a-Ga-Zn-O (cation ratio Ga:Zn = 1:2), O atom (bonded to 3 Ga; 3.09 Å from the defect) at interstitial H (charge -1; as H on metal; nearest metals Zn at 1.6 Å, Zn at 1.7 Å, Ga at 2.7 Å, Zn at 3.0 Å and Ga at 3.5 Å)
functional: r2SCAN
remark: such values missed their lab check; a learned potential made the glass; usually not the lowest form at this charge; includes a lasting rearrangement of the glass
oxygen-17 quadrupolar coupling C_Q: 5.89 MHz
quadrupolar asymmetry parameter η_Q: 0.12

interstitial O near the interface of amorphous La2O3 on amorphous SiO2, 5.3 Å into the amorphous La2O3 from interface 1, bonded to 3 La + 1 O at charge +2, bonded to 4 La at charge -2
functional: r2SCAN
remark: one site in one model; includes a wider rearrangement of the stack; the defect moves or rebonds away from this site; the same calculation in HSE06 missed its lab check
Fermi level above the amorphous La₂O₃ VBM at which charge states 0 and -2 have equal formation energy: 0.81 eV

orthorhombic Ag₃Sn (Pmmn), D0a with b < c < a, tensile loading in the [100] direction, remaining five stress components at zero
functional: r2SCAN
σ_true (tension, ε = 10%): 2.69 GPa
σ_true (tension, ε = 12.5%): 1.93 GPa

H at an interstitial site in amorphous In-Ti oxide (In:Ti = 5:1 at. ratio)
functional: DD-PBE0
remark: a learned potential made the glass; not checked against measurements; leaves out levels buried in the valence band; some of its traps are shallow in r2SCAN, and may ionise in a larger cell
site-to-site standard deviation of the filled KS defect state, q = -1, hydroxyl plus two trapped electrons: 0.37 eV

diamond(111), with one H on each top C atom, ordered monolayer of the alkene C6H12 (C-H* + R-CH=CH2 → C-CH2CH2R*, R = butyl), 4.56 molecules per nm², 1 per cell
functional: BEEF-vdW on rev-vdW-DF2 geometries
remark: not checked against measurements
reaction energy per molecule relative to the uncoated surface and gas-phase molecules (negative = favorable): -0.27 eV

solid Ni(thd)2(C7H18N2) (C7H18N2 has SMILES CN(C)CCCN(C)C), molecular crystal, P21/c, Z = 4 (primitive cell), ordered model of the disordered structure
functional: rev-vdW-DF2
mean Ni-O bond length: 2.018 Å
mean Ni-N bond length: 2.212 Å
shortest H···H contact between neighboring molecules: 2.10 Å
shortest intermolecular carbon–hydrogen contact distance: 2.83 Å
shortest C···C contact between neighboring molecules: 3.42 Å

SnSSe(Se-Sn-S)/SnS₂ on sliding AbC AcB → AbC BaC, SnSSe on top and its atoms listed from the bottom, stacking sequence read from the bottom up, capital letters denote anions, lattice-matched by strain
functional: HSE06-D3(BJ) on r2SCAN+rVV10 geometries
remark: not checked against measurements
change in the electrostatic potential jump, upper minus lower vacuum: -12.4 mV
switchable 2D polarization (half the absolute change in out-of-plane dipole moment per unit area): 0.055 pC/m

triclinic ordered GeSe₀.₇₅S₀.₂₅ (P1̄), Y incorporated on the Ge sublattice, ordered alloy, Wyckoff site 2i with 1 S and 2 Se neighbors at an average distance of 2.53 Å, chemical potentials of the pure elements
functional: r2SCAN+rVV10 with HSE06 band edges
remark: not converged with the cell's size; not checked against measurements
energy of defect formation with the Fermi level at the gap centre: -3.85 eV
most stable charge state with the Fermi level at midgap: 1 e

hydroxylated α-Al₂O₃(0001) (15.3 bridging OH/nm²), Sb atom (in C4H12N2Sb; bonded to 2 N, and to O of the surface) of the adsorbed product of the step O-H* + Sb(NMe2)3 → O-Sb(NMe2)2* + HNMe2, coverage = 0.73/nm2
functional: PBEsol ΔSCF on r2SCAN+rVV10 geometries
remark: its lab check passed, but had no case like this; its calibration, in a metal, may not carry over; the product may have lower forms; less sure, as electrons probably drifted into a level that the hole pulls down
BE(Sb 3d5/2) relative to E_vac of the surface prior to adsorption (single-line experimental calibration): 533.99 eV

Ta5N6 (P63/mcm), interstitial O, most stable site, O next to 3 Ta and 4 N
functional: r2SCAN
remark: the real crystal is probably full of vacancies, unlike this ideal one
minimum O-Ta distance: 1.99 Å
minimum O-N distance: 2.13 Å
distance from O to the nearest ideal N lattice site: 1.74 Å

Al(CH₃)₃_ad → Al(CH₃)₂_ad + CH₃_ad on Cl-precovered Al₃Ta(110) (Al-term., 8.6 Cl_ad/nm²), simulation cell of 1.4 nm² in the surface plane
functional: RPBE//rev-vdW-DF2
remark: the surface itself rearranges; the layer rearranges into a lower form than its reference; the layer has a lower arrangement that the search missed; counts from the reactant's rearranged layer; the top may be too high, as its layer is in a higher form than the reactant's; may include a further rebuilding of the surface; only an estimate, as no saddle converged; the reactant is unbound in this method, so this means little
intrinsic activation energy of the surface step, from the adsorbed reactant: 1.08 eV

aqueous etch step in which HF breaks the Si-O bond of the Zr-silicate cluster SiF₃-OZr(OH)₃, associative pathway, 3 additional explicit waters, etchant concentration 1 mol/L
functional: ωB97M-V/C-PCM//B3LYP-D4
remark: this method missed its lab check; includes the metal's uptake of water; the metal may hold too few waters; forms with a further bridge, which can be much lower, were left out
ΔG(INT3, adduct) vs. separated reactants at 25 °C: -69.9 kJ/mol
G_rel of the 4th intermediate (adduct, 25 °C, separated reactants as reference): -61.0 kJ/mol
relative Gibbs energy of transition state 5 (Si–O scission, 25 °C, separated reactants = 0): -42.6 kJ/mol
G_rel of the product complex (25 °C, reference: infinitely separated reactants): -58.6 kJ/mol

gaseous n-C3F7OCH3, name: heptafluoropropyl methyl ether
functional: G0W0@ωB97X-D3(BJ)//ωB97X-D3(BJ)
remark: not checked against measurements
ionisation energy of occupied level 18, counted from the highest, degenerate levels grouped: 26.6 eV
ionisation energy of occupied level 19, counted from the highest, degenerate levels grouped: 34.0 eV
ionisation energy of occupied level 20, counted from the highest, degenerate levels grouped: 38.8 eV
ionisation energy of occupied level 22, counted from the highest, degenerate levels grouped: 40.3 eV

cubic BAs (F-43m), interstitial W, neutral, 1e20 defects/cm³
functional: PBEsol (partly with r2SCAN force constants) + T-matrix and Boltzmann transport
remark: the same calculation in r2SCAN missed its lab check; from a small supercell, whose images affect the defect strongly; the force constants are rough
drop in κ_lat at T = 300 K: 94 %
Δ(1/κ) at 300 K: 13 m K/kW

AlN(101̄0), clean surface, band of the antisymmetric Al-N stretch of N bonded to three Al and Hf (the 3rd highest in wavenumber of 3 such; one mode per cell) at the reacting site after the step Hf(NMe2)4 → Hf(NMe2)3* + NMe2*, lateral cell size 0.9 nm²
functional: HSE06-D3(BJ)
remark: the product may have lower forms
harmonic wavenumber: 684 cm-1

fluorinated m-HfO₂(1̄11) (18.3 F/nm²), one impact of a neutral 25 eV Br atom, incidence along the surface normal, impact parameter 1.14 Å with respect to F at height 1.0 Å and 1.30 Å with respect to Hf at depth 0.5 Å, surface temperature 0 K, depth counted downward from the top host atom
functional: r2SCAN molecular dynamics
remark: one trajectory, not a mean
net potential-energy increase ΔE_p after 52.5 fs: 11.48 eV
net potential-energy increase ΔE_p after 60.7 fs: 10.57 eV
net potential-energy increase ΔE_p after 120.3 fs: 14.50 eV
net potential-energy increase ΔE_p after 182.3 fs: 12.20 eV
net potential-energy increase ΔE_p after 215.3 fs: 11.29 eV
net potential-energy increase ΔE_p after 281.3 fs: 9.07 eV

β-Si₃N₄(0001) with 6.0 NH and 6.0 Si-H per nm², etch step (*N)2(*NH)SiH + HCl(g) → (*N)2SiHCl···*NH2 (HCl adding across the Si-N back bond (to *NH)), periodic slab with a lateral area of 1.50 nm²
functional: r2SCAN+rVV10
remark: not checked against measurements
adsorption energy of the pre-reaction complex (negative if exothermic): -0.31 eV

4H-SiC (P63mc), interstitial H next to interstitial O, net spin 1 μB at charge 0 and 0 μB at charge -1, in a metastable form at charge -1
functional: DD-r2SCAN
remark: one charge is never the lowest (negative U)
mass-weighted atomic displacement between the relaxed 0 and -1 charge states: 2.09 amu^½ Å
largest atom displacement on changing charge state, 0/-1: 0.29 Å

In₀.₅Ga₀.₅As (110) surface, bare before adsorption, with 5.5 × 10¹⁴ Cl atoms/cm² adsorbed, lateral cell area of 1.46 nm²
functional: r2SCAN+rVV10
remark: a rebuilt layer, which a real surface needn't reach; from a provisional projection; the alloy is an ordered stand-in
back-bond strength as mean ICOHP before modification, Ga–As bonds that stay intact at surface Ga bonding to 2 added Cl: -5.36 eV
post-modification mean ICOHP of surviving back bonds to As at surface Ga bonded to 2 added Cl: -5.20 eV

amorphous In-Ga-Zn oxide (In:Ga:Zn = 2:1:3), O atom (bonded to 1 In, 1 Ga and 1 Zn; 3.34 Å from the defect) at an O vacancy (charge 0; the missing O was bonded to 1 In and 2 Zn; nearest metals Zn at 1.2 Å, In at 1.8 Å, Zn at 2.5 Å, Zn at 3.3 Å and Zn at 3.3 Å)
functional: r2SCAN
remark: not checked against measurements; a learned potential made the glass; with the core hole its sign may differ
initial-state contribution to the O 1s binding energy shift from the average over O atoms in the defect-free film: 0.09 eV
initial-state O 1s core-level binding energy shift relative to the same atom in the defect-free structure: 0.04 eV

Si₂N₂O (amorphous, surface groups per nm²: 1.7 NH₂, 3.4 OH, 3.4 NH), etch step (*N)(*O)2Si(OH) + H2O(g) + H2O(g) → (*O)2Si(OH)2 + *NH + H2O(g) (H2O breaking the Si-N back bond, with a second H2O as the proton's relay), reacting Si initially has nearest neighbors O at 1.62, 1.63 and 1.63 Å and N at 1.71 Å and loses its bond to the one at 1.71 Å, 1.18 nm² cell
functional: RPBE//r2SCAN+rVV10
remark: r2SCAN+rVV10 missed its lab check on barriers; a higher saddle may lie on the way; a lower path may exist; its edge-sharing tetrahedra may be unusually reactive; one patch of a glass that a learned potential made; one site of one small amorphous model; the surface is metastable, as it has a lower form
intrinsic activation barrier (referenced to the adsorbed reactants): 1.93 eV
saddle-point energy relative to the separated-reactant asymptote: 1.42 eV
reverse activation energy relative to the adsorbed products: 1.35 eV

CHCHCCHC adsorbed on the (100) facet of NiAl with Al as the terminating layer
functional: r2SCAN+rVV10//rev-vdW-DF2
remark: the same calculation in rev-vdW-DF2 missed its lab check
formation energy relative to CH₄(g) and H₂(g): 5.80 eV

tetragonal ordered AlSb₀.₅As₀.₅ (P4̄m2), B incorporated on the As sublattice, alloy with an ordered atomic arrangement
functional: r2SCAN+rVV10
Q_Bader(B), q = 0: -2.83 e
Q_Bader(B), q = -2: -2.95 e

Hf₀.₅Zr₀.₅O₂ in the tetragonal P42/nmc structure with La replacing 6.25% of the cations and H replacing 3.12% of the anions, relaxed lattice parameters and positions (zero stress), one Hf₁₅Zr₁₅La₂O₆₂H₂ SQS, no configurational averaging
functional: HSE06 on r2SCAN+rVV10 geometries
remark: not checked against measurements
calculated E_g (counting any defect levels): 5.5 eV

ZrSiO4 (I41/amd), Y on Zr's site next to interstitial H, charge 0, C1 symmetry
functional: HSE06 at r2SCAN's lattice
remark: the structure may be metastable in r2SCAN
H–O bond length at the defect: 0.989 Å
H···A distance (A = nearest acceptor faced by the defect H, here O): 1.896 Å

Mo(110), with half a layer of O in threefold hollows (2×1), band of the umbrella of CH3 bonded to N (mixed with the antisymmetric deformation of CH3 bonded to N; 2 modes per cell) at the reacting site after the step SiMe3(NMe2) → SiMe3* + NMe2*, 1.1 nm² cell
functional: r2SCAN+rVV10
remark: not checked against measurements; the product may have lower forms
per-cell infrared absorption intensity for light polarized normal to the surface: 0.3 km/mol

amorphous In-Ga-Zn oxide (In:Ga:Zn = 1:4:1), O atom (bonded to 2 Ga and 1 Zn; 2.67 Å from the defect) at interstitial H (charge -1; as H on metal; nearest metals Ga at 1.6 Å, Zn at 1.8 Å, Ga at 2.8 Å, Ga at 2.9 Å and In at 3.1 Å)
functional: r2SCAN
remark: such values missed their lab check; a learned potential made the glass; usually not the lowest form at this charge; includes a lasting rearrangement of the glass
oxygen-17 quadrupolar coupling C_Q: 6.35 MHz
quadrupolar asymmetry parameter η_Q: 0.76

a-In-Zn-O (cation ratio In:Zn = 1:1), O atom (bonded to 3 In and 1 Zn; 2.82 Å from the defect) at an O vacancy holding two H (charge 0; as two H on metals; the missing O was bonded to 3 In; nearest metals In at 1.9 Å, In at 2.3 Å, In at 2.4 Å, Zn at 3.2 Å and Zn at 3.3 Å)
functional: LAK on r2SCAN geometries
remark: such values missed their lab check; a learned potential made the glass; includes a lasting rearrangement of the glass
oxygen-17 quadrupolar coupling C_Q: 2.76 MHz

unfunctionalized GaN(101̄0), ordered monolayer of the sulfonic acid C12H26O3S (R-SO3H → RSO3* + H*, R = dodecyl, H* on a surface anion)
functional: optB88-vdW on rev-vdW-DF2 geometries
remark: this kind of calculation missed its lab check
grafting density giving the lowest per-molecule energy (of 2.43, 3.04 and 4.06): 3.04 molecules/nm²

Bi_3 on clean β-Mo₂N(001), lowest-energy structure found, unreacted with the surface
functional: PBEsol
remark: the same calculation in r2SCAN+rVV10 missed its lab check
energy released per atom when isolated adatoms aggregate into the cluster (positive if exothermic): -0.45 eV
energy to remove one atom from the cluster as an isolated adatom: 0.01 eV
E_bind per atom, free-atom reference (positive = stable): 4.02 eV

a-In-Ga-O (cation ratio In:Ga = 3:1), O atom (bonded to 3 In at 2.13 to 2.22 Å), defect-free quenched configuration #8
functional: HSE06 on r2SCAN geometries
remark: such values missed their lab check; a learned potential made the glass
oxygen-17 quadrupolar coupling C_Q: 3.27 MHz

bulk solid MgF₂ (P42/mnm), etch reaction MgF2(s) + C2H6(g) → MgF(C2H5)(g) + HF(g)
functional: r2SCAN+rVV10
overall energy of reaction per atom etched: 6.60 eV